Simulation summary

| compound | space group | method | calculated E<sub>gap</sub> [eV] |
|---|---|---|---|
| cubic Sb2 Si1 | No. 205 | PBE+D3 | 0.00 |